DFT results

Formula & Space group & Method & Magnetic moment [Bohr magnetons per atom] \\
\hline
CrRh$_6$Sn & P4/mmm, tetragonal & PBEsol & 0.08 \\
ZrFeZn$_5$ & P4/mmm, tetragonal & PBEsol+SOC & 0.30 \\